Calculated properties

interstitial O2 molecule in amorphous In-Ga-Zn oxide (In:Ga:Zn = 3:1:1)
functional: DFT-r2SCAN
remark: a learned potential made the glass; not checked against measurements, and a related check on crystals missed
σ[ε(0/-2)] across void-adjacent sites: 0.14 eV
σ[ε(-1/-2)] across void-adjacent sites: 0.18 eV